1. Ba2LiO2Br (R-3m, rhombohedral): r2SCAN calculated VBM–CBM gap 3.26 eV
2. wurtzite AlAs (P63mc), at 2 GPa: r2SCAN relative volume variation -2.455 %